DFT results

| Formula | Symmetry | Case | Theory | Result |
|---|---|---|---|---|
| cubic cesium lead tribromide | - | uniaxial strain ε = -1.2% along [110] | DFT (PBE) | electron effective mass m* 0.23 m₀ |
| Mg3S2Te | P3m1 | - | DFT (PBE) | hole effective mass (harmonic mean over directions) 0.459 m₀; Voigt–Reuss–Hill shear modulus 16.55 GPa; Young's modulus (Voigt–Reuss–Hill average) 44.28 GPa; C11 72.94 GPa; C12 33.03 GPa |